With harmonic transition-state theory on optB88-vdW//rev-vdW-DF2, we obtain for the fragmentation of surface-bound Mo(cyclo[CCHCHCHCHCH]) into Mo and cyclo[CCHCHCHCHCH] adsorbates on silicon-terminated Mo3Si(110) (remark: the same calculation in rev-vdW-DF2 missed its lab check on barriers; no saddle was found on the path) a log10 of the forward rate constant in s⁻¹ (200 °C) of -0.6, a log10 of the forward rate constant in s⁻¹ (300 °C) of 2.0, a log10 of the forward rate constant in s⁻¹ (400 °C) of 3.9 and a log10 of the backward rate constant in s⁻¹ (300 °C, per site at unit coverages) of 13.1.
Calculations on Ga2O3 (C2/m) (β-Ga2O3 structure, b < c < a, β = 104°, uniaxial strain perpendicular to (100), in-plane lattice parameters fixed) with RPBE yield a true tensile stress (at 1.2% tensile strain) of 2.17 GPa, a true tensile stress (at 3% tensile strain) of 5.03 GPa, a true tensile stress (at 4.5% tensile strain) of 6.98 GPa, a true tensile stress (at 6% tensile strain) of 8.48 GPa, a true tensile stress (at 7.5% tensile strain) of 8.99 GPa and a true tensile stress (at 7.9% tensile strain) of 8.98 GPa.
With PBE0-D3(BJ)//ωB97X-D3(BJ), we obtain for Zn(OH)2(g) dissociating to Zn(OH)(g) and OH(g) (remark: not checked against measurements) a bond dissociation energy at 0 K of 4.05 eV.
Calculations on wurtzite AlN doped with 16.7% Gd on the cation sites (zero pressure, single Al40Gd8N48 SQS realization, uniform (no nucleation or domain walls) switching through the layered hexagonal structure) with DFT-LDA (remark: the same calculation in r2SCAN+rVV10 missed its lab check; real films switch at far lower fields) yield an intrinsic coercive field from the path's steepest slope (forward) of 29.3 MV/cm and an intrinsic coercive field from the path's steepest slope (backward) of 28.5 MV/cm.
Calculations on the reaction of HF with Si(OH)3–OSi(OSiH3)3 (model compound for SiO2) that cleaves the Si–O linkage in aqueous solution (3 extra explicit H2O, [etchant] = 1 M, associative pathway) with ωB97M-V/SMD//B3LYP-D4 (remark: this method missed its lab check; the change with temperature is unreliable) yield a Gibbs energy barrier at 80 °C (largest rise from the reactants or any minimum reached first) of 70.6 kJ/mol and a log10 of the Eyring rate per bond in s⁻¹ (80 °C, 1 mol/L of etchant) of 2.4.
Calculations on wurtzite AlN with Sr on 12.5% of the cation sites and Zr on 12.5% of the cation sites (stress-free, one quasi-random Al36Sr6Zr6N48 cell, single domain) with DFT (PBEsol) (remark: the same calculation in r2SCAN+rVV10 missed its lab check) yield a piezoelectric constant d33 of 10.3 pm/V, a piezoelectric constant d31 of -4.5 pm/V, a piezoelectric constant d15 of -5.0 pm/V and a piezoelectric constant d33,f of a clamped film (along c) of 6.26 pm/V.
With r2SCAN meta-GGA, we obtain for an O atom (bonded to 4 In at 2.08 to 2.34 Å) in amorphous indium zinc oxide with an atomic In:Zn ratio of 5:1 (quenched sample no. 2, free of defects) (remark: such values missed their lab check; a learned potential made the glass) a quadrupole coupling C_Q of ¹⁷O of 2.60 MHz and a field-gradient asymmetry η of 0.38.
With HSE06 on r²SCAN geometries, we obtain for an In atom (bonded to 5 O; 3.45 Å from the defect) at an O vacancy (charge +2; the missing O was bonded to 1 Ga and 3 Zn; nearest metals Zn at 2.1 Å, Zn at 2.6 Å, Zn at 2.7 Å, Ga at 2.9 Å and In at 3.5 Å) in non-crystalline InGaZnO4 (remark: such values missed their lab check, which had only other elements; a learned potential made the glass; the sign means little, as η is near 1) a quadrupole coupling C_Q of ¹¹⁵In of -103 MHz.
Calculations on polar orthorhombic (Pca21) ZrO2 with Ta on 3.12% of the cation sites and N on 1.56% of the anion sites (relaxed lattice parameters and positions (zero stress), one Zr31TaO63N SQS, no configurational averaging) with r²SCAN+rVV10 (remark: not checked against measurements) yield a mean optical permittivity of 5.14.
Calculations on the second transition state in the aqueous cleavage of the Si-O bond of Si(OSiH3)3-OH (a cluster model of SiO2) by OH⁻ (3 further explicit waters, etchant at 1 mol/L, associative path; at this point: Si-O breaks and 2 H transfers) with ωB97M-V/SMD//B3LYP-D4 yield a Si-O Wiberg bond order (bond to the leaving group) of 0.29, an intrinsic atomic orbital charge on the central Si of 1.87 e and an intrinsic atomic orbital charge on the leaving O of -0.76 e.
Calculations on a 6-atom Mo cluster on hydroxylated monoclinic HfO2(-111), with 2.3 terminal OH and 2.3 bridging OH per nm² (putative global minimum, unreacted with the surface) with r²SCAN+rVV10 (remark: this method missed its lab check; rests on an intact structure that is metastable against reacting with the surface) yield a binding energy per atom against isolated adatoms (positive if bound) of 2.23 eV, an energy to detach one atom as an isolated adatom of 3.05 eV, an energy per atom relative to the bulk metal of 2.43 eV, a binding energy per atom against free atoms (positive if bound) of 3.55 eV, an energy to split into adsorbed clusters of 4 and 2 atoms of 3.40 eV and an energy to split into adsorbed clusters of 3 and 3 atoms of 3.76 eV.
Calculations on the reaction Cl* + H* → HCl(g) (recombinative desorption) at neighbouring atoms of two dimers in one row (Si-Cl and Si-H) on Si (001) (2x1, otherwise H-covered, dimer partner of first atom: 1 Sb) (hydrogen-free antimony atom, 2.36 nm² lateral cell) with RPBE//r²SCAN+rVV10 (remark: not checked against measurements) yield a reaction energy (to the separated products) of 2.76 eV.
With r²SCAN-D4//ωB97X-D3(BJ), we obtain for the gas-phase dissociative electron attachment e⁻ + GaMe(CF3) → Ga(CF3)⁻ + CH3 (remark: not checked against measurements) a thermochemical threshold energy at 0 K of 0.59 eV.
With harmonic transition-state theory on optB88-vdW//rev-vdW-DF2, we obtain for COH* dissociation into OH* and C* on Ir(211) (remark: the same calculation in rev-vdW-DF2 missed its lab check on barriers) a log10 of the forward rate constant in s⁻¹ (200 °C) of -1.4, a log10 of the forward rate constant in s⁻¹ (300 °C) of 1.1, a log10 of the forward rate constant in s⁻¹ (400 °C) of 2.8 and a log10 of the backward rate constant in s⁻¹ (300 °C, per site at unit coverages) of 0.5.
With r²SCAN+rVV10//rev-vdW-DF2, we obtain for TiI4 adsorbed on Si/Ti-terminated C54-TiSi2(131) (axes a < b < c) (remark: the same calculation in rev-vdW-DF2 missed its lab check; some starts fell apart, so it may be short-lived) an adsorption energy (negative if bound) of -4.24 eV and a formation energy (against Ti(s), HI(g) and H2(g)) of -9.01 eV.
Calculations on the gas-phase ion-pair formation e⁻ + SiH2Me2 → SiHMe2⁺ + H⁻ + e⁻ with ωB97M-V//ωB97X-D3(BJ) (remark: not checked against measurements) yield a thermochemical threshold energy at 0 K of 9.81 eV.